rhombohedral Cd₄ZnO₅ (R3m)
functional: r²SCAN + SOC
remark: The undoped crystal's own electrons and holes change the coefficient by 10 μV/K or more up to 10¹⁹ per cm³ at 300 K, up to 10²⁰ at 600 K and up to 10²⁰ at 900 K, and the second set's often at heavier doping and lower temperature too. Those values, of which some even have their sign reversed, hang on the gap, and on giving electrons and holes the same relaxation time. r2SCAN usually makes a gap too narrow. HSE06 gives these bands a gap of 1.08 eV
S_undoped(300 K) with DOS scattering: -123 μV/K
S_undoped(600 K) with DOS scattering: -65 μV/K
S_undoped(900 K) with DOS scattering: -51 μV/K

orthorhombic RbLaF₄ (Pnma), at T = 300 K
functional: r2SCAN meta-GGA
phonon thermal conductivity: 2.1 W/m-K
phonon thermal conductivity of the isotopically pure crystal: 2.1 W/m-K
lattice thermal conductivity at a grain size of 100 nm: 1.7 W/m-K
lattice thermal diffusivity (D_lat): 0.93 mm²/s
isochoric heat capacity per unit volume: 2.25 MJ/(m³ K)
Cv-weighted anharmonic phonon linewidth as % of frequency: 3.9

MgIn2O4 (P4122), holes
functional: HSE06 + SOC
thermoelectric power at 300 K and a carrier density of 1e+18 cm⁻³: 756 μV/K
thermoelectric power at 300 K and a carrier density of 1e+19 cm⁻³: 558 μV/K
thermoelectric power at 300 K and a carrier density of 1e+20 cm⁻³: 360 μV/K
thermoelectric power at 300 K and a carrier density of 1e+21 cm⁻³: 170 μV/K

hexagonal zinc monosulfide (ZnS) (P6₃mc)
functional: r2SCAN meta-GGA
maximum squared thickness-shear coupling factor: 0.3 %
maximum e31,f of a clamped film: 0.14 C/m²
highest piezoelectric harvester figure of merit: 0.3 GPa

SrMnSn (P4/nmm)
functional: r2SCAN meta-GGA
root-mean-square displacement of Sr along one axis at 298 K: 0.104 angstrom
root-mean-square displacement of Mn along one axis at 298 K: 0.106 angstrom
root-mean-square displacement of Sn along one axis at 298 K: 0.097 angstrom

monoclinic VAsO₄ (P2₁/c), at T = 300 K
functional: r2SCAN meta-GGA
cubic anharmonic force as a percentage of the harmonic force at classical thermal displacements: 16
Γ_4ph as a percentage of Γ_total for heat-carrying phonons: 34
Wigner coherence term as a percentage of total κL: 41

trigonal CaZn₂Sb₂ (P3̄m1)
functional: HSE06 + SOC
thermopower S (undoped, T = 300 K): -147 μV/K
thermopower S (undoped, T = 600 K): -115 μV/K
thermopower S (undoped, T = 900 K): -102 μV/K

rhombohedral MgMn₂(BO₃)₂ (R3̄)
functional: r²SCAN+U
root-mean-square displacement of Mg along one axis at 298 K: 0.075 angstrom
root-mean-square displacement of Mn along one axis at 298 K: 0.085 angstrom
root-mean-square displacement of B along one axis at 298 K: 0.074 angstrom
root-mean-square displacement of O along one axis at 298 K: 0.084 angstrom